rev-vdW-DF2 predicts that SiBr$_{4}$/Ru(0001), clean surface (coverage 0.99 per nm², reacted: split into SiBr (on Ru) and 3 × Br (on Ru), 3 Br-Si bonds opened) (remark: the same calculation in r2SCAN+rVV10 missed its lab check; other products may be lower) has a reactive adsorption energy relative to the gas-phase molecule (negative = exothermic) of -5.88 eV.
r²SCAN+rVV10 predicts that NH$_{2}$/Si(100)-(2×1)-H (one H bonded to each dimer atom) (coverage 0.85 per nm², reacted: its N on 2 Si, inserted into a surface bond, and in the surface 1 Si-Si bond opened) (remark: not checked against measurements; electrons probably enter the slab's conduction band, so it's sensitive to the cell and method; other products may be lower) has a reactive adsorption energy relative to the gas-phase molecule (negative = exothermic) of -2.10 eV.
RPBE-D3//r²SCAN+rVV10 gives AlMe3 adsorbed on fluorinated anatase TiO2(101), with 5.2 terminal F and 5.2 bridging F per nm² (coverage 0.86 per nm², reacted: split into AlCH3 (on F) and C2H6 (unbound), 2 Al-C bonds opened and 1 C-C bond formed) (remark: not checked against measurements; electrons probably enter the slab's conduction band, so it's sensitive to the cell and method; counts from the monomer, though the vapour can be largely dimers; other products may be lower) a reactive adsorption energy relative to the gas-phase molecule (negative = exothermic) of -3.69 eV.
r²SCAN+rVV10 predicts that AlMe2Cl adsorbed on bare NiSi(010), in the setting Pnma, whose b is the shortest axis (coverage 0.89 per nm², reacted: split into AlCH3Cl (on Ni and Si) and CH3 (on Si), 1 Al-C bond opened) (remark: not checked against measurements; the thin slab distorts; counts from the monomer, though the vapour can be largely dimers; the surface is metastable, as it has a lower form; other products may be lower) has a reactive adsorption energy relative to the gas-phase molecule (negative = exothermic) of -2.53 eV.